r²SCAN+rVV10 gives RbAgThTeS2 (Cmcm) (no spin) a volume of 31.1 Å³/atom.
r2SCAN predicts that SnGe7 (P63mc, #186) has a volume of 24.3 Å³/atom.
r2SCAN predicts that NbAlB (Cmcm, #63) has a volume of 12.6 Å³/atom.
r2SCAN gives CuSi (Cmcm, #63) a volume of 13.8 Å³/atom.